First-principles data

Compound & Space group & System & Functional & Result \\
\hline
AgCu$_5$P & P4/mmm, #123 & +2.4% biaxial strain parallel to (100) & vdW-DF2 & density of states within about 0.2 eV of the Fermi level 0.370 states/eV per atom; energy relative to the unstrained cell 4.070 meV/atom; mean in-plane stress, positive in tension 1.827 GPa \\
Co$_7$Ge & Fm$\bar{3}$m, #225 & - & BEEF-vdW & density of states within about 0.2 eV of the Fermi level 1.340 states/eV per atom; spin polarisation near the Fermi level -72.11 %; largest spin moment on one atom 1.682 μB \\
MoSn$_2$S$_3$Se$_3$ & R3, #146 & - & rev-vdW-DF2 & density of states within about 0.2 eV of the Fermi level 0.287 states/eV per atom \\
Pt$_4$GeTe$_5$ & R$\bar{3}$m, #166 & - & GGA-PBEsol & density of states within about 0.2 eV of the Fermi level 0.469 states/eV per atom \\
CsCl-type plutonium monotelluride & - & - & HSE06 hybrid DFT & density of states within about 0.2 eV of the Fermi level 0.426 states/eV per atom; spin polarisation near the Fermi level 99.85 %; largest spin moment on one atom 5.591 μB \\
TiCoNi$_2$Ge$_2$ & P4mm, #99 & - & r²SCAN-L & density of states within about 0.2 eV of the Fermi level 0.814 states/eV per atom; spin polarisation near the Fermi level -28.89 %; largest spin moment on one atom 1.324 μB \\
InAl$_2$N$_2$Sb & P3m1, #156 & - & r2SCAN meta-GGA & density of states within about 0.2 eV of the Fermi level 0.201 states/eV per atom \\
Ti$_3$AuIn$_2$ & P4/mmm, #123 & -3% biaxial strain parallel to (001) & GGA-PBEsol & density of states within about 0.2 eV of the Fermi level 0.987 states/eV per atom; mean in-plane stress, positive in tension -4.636 GPa \\
Lu2Mo2C3 & C2/m & +1.5% biaxial strain in the (001) plane, other dimensions held & GGA-PBEsol & density of states within about 0.2 eV of the Fermi level 0.316 states/eV per atom; energy relative to the unstrained cell 8.169 meV/atom; mean in-plane stress, positive in tension 6.292 GPa \\
MnPt4Cd3 & Pmmm & - & GGA-PBEsol & density of states within about 0.2 eV of the Fermi level 0.287 states/eV per atom; spin polarisation near the Fermi level -9.02 %; shear modulus (Hill average) 60.35 GPa; Young's modulus (Hill average) 162.2 GPa; largest spin moment on one atom 3.984 μB; Poisson's ratio (Hill average) 0.344 \\
CdSnSTe & P2/m, #10 & - & r2SCAN meta-GGA & density of states within about 0.2 eV of the Fermi level 0.166 states/eV per atom \\
Nb3Al2 & P4/mbm & at 20 GPa & vdW-DF-C09 & density of states within about 0.2 eV of the Fermi level 0.372 states/eV per atom \\